Computed values

| Compound | Space group | Functional | Plasma frequency ωp [eV] | rms Fermi velocity ⟨v_F²⟩^(1/2) [×10⁵ m/s] | Figure of merit ρ0λ [×10⁻¹⁶ Ω m²] | Minimum plasma frequency [eV] | ωp,max [eV] | Resistivity scaling figure of merit ρλ for the best axis [×10⁻¹⁶ Ω m²] |
|---|---|---|---|---|---|---|---|---|
| N2PuU | R-3m | r²SCAN | 2.29 | 1.67 | 18.6 | 2.13 | 2.58 | 17.4 |
| Mg6Sc5Zr | Cmmm | r²SCAN | 2.67 | 2.67 | 20.4 | 2.37 | 2.91 | 17.7 |
| Sc6FeCo | I4/mmm | r²SCAN | 2.52 | 2.89 | 24.3 | 2.16 | 2.69 | 21.6 |
| P2Pd8Zn | C2/m | r²SCAN | 3.94 | 5.22 | 17.7 | 3.49 | 4.51 | 13.6 |